Calculated properties

We ran HSE on MgCd3Cu6Ga2 in P3m1 (remark: doubtful: it includes the strain energy of another functional's geometry) and found that its enthalpy of mixing ΔH_mix from the P63/mmc end members Mg₂Cu₃Ga and Cd₂Cu₃Ga is -7.365 meV/atom.